Al(CH3)F* → Al(CH3)* + F* on Mo(111) | r2SCAN+rVV10//rev-vdW-DF2 (remark: this method puts whole depositions too far uphill) | ΔE_rxn (species adsorbed separately) 0.47 eV
a-In–Ga–Zn–O with cation ratio In:Ga:Zn = 3:1:2, O atom (bonded to 3 In and 1 Zn; 2.86 Å from the defect) at an O vacancy holding one H (charge +1; as H on metal; the missing O was bonded to 3 In and 1 Zn; nearest metals Zn at 1.8 Å, In at 2.1 Å, In at 2.5 Å, In at 2.6 Å and Zn at 3.6 Å) | DFT-r2SCAN (remark: not checked against measurements; a learned potential made the glass; without the cell's charged background, about 0.2 eV higher per unit of positive charge; with the core hole its sign may differ) | initial-state ΔBE(O 1s) vs. the O mean in the defect-free film 0.34 eV | O 1s binding energy shift in the initial-state approximation, relative to the same atom without the defect 0.24 eV